First-principles data

We ran HSE12 on MoTa₂V₃C₆ (P4mm) and found that its calculated band gap is 0.00 eV.
When NiAs-type MgSe (P63/mmc) is calculated with HSE06, the calculated smallest direct gap is 3.373 eV. Experiment gives MgSe (zinc blende, F-43m) a band gap of 4.05 eV (300 K).
When SrMgYWO6 (Cm) is calculated with HSE06, the lowest optical phonon at the zone centre (negative if imaginary) is 116.3 cm⁻¹.
We ran SevenNet-0 (machine-learned potential) on Al₅N₂As₃ (R3m) and found that its volume is 17.3 Å³ per atom.
When CrFe4Cu (F-43m) is calculated with HSEsol, the magnetic moment is 2.66 μB per atom.
When Ag3Cd2BiO6 (C2/m) is calculated with PBEsol (remark: without LO-TO splitting), the highest zone-center phonon is 556 cm⁻¹.
When Ge₃P₄ (Fd3̄m) is calculated with r2SCAN+SOC, the volume is 19.3 Å³ per atom.
When AlGa₂ScN₄ (I4̄) is calculated with r2SCAN+rVV10, the calculated band gap is 3.40 eV.
We ran r2SCAN on InTlNa₂Br₄ (P2/m) (+3% uniaxial deformation along [100]) and found that its lowest optical phonon at the zone centre (negative if imaginary) is 30.17 cm⁻¹.
When ScS2 (C2/m) (on the lattice of LuS2) is calculated with HSE06, the calculated band gap is 2.53 eV.
When Cs5HBr2F2 (C2/m) is calculated with PBEsol (remark: doubtful), the hole mass (harmonic mean over directions) is 5.695 m_e.
We ran PBEsol+D4 on RbIBr₂ (R3̄m) and found that its bulk modulus is 13 GPa.
We ran PET-OMat-S+D3(BJ) (machine-learned potential) on MgCa₅SSe₅ (Cm) and found that its volume is 24.0 Å³ per atom.
We ran r2SCAN on TiSnS2Se2 (Pm) and found that its density of states within about 0.2 eV of the Fermi level is 0.183 states/eV per atom.
We ran r2SCAN+D3(BJ) on AsSeCl (C2/m) (under 1 GPa pressure) (remark: without LO-TO splitting) and found that its highest zone-center phonon is 281 cm⁻¹.
We ran LDA on CuNb2Sb3 (P-4m2) and found that its volume is 19.2 Å³ per atom.